Simulation summary

A Cu interstitial defect complexed with La on the Hf site (Cuᵢ–La_Hf) in monoclinic hafnia (spin-1/2 center with charge -1 and roughly C1 symmetry) was studied in HSE06 (remark: this charge is never the stable one), where its net spin on all the Cu atoms equals 0.27 electrons, its net spin on all the Hf atoms equals 0.36 electrons, its net spin on all the La atoms equals 0.00 electrons and its net spin on all the O atoms equals 0.37 electrons.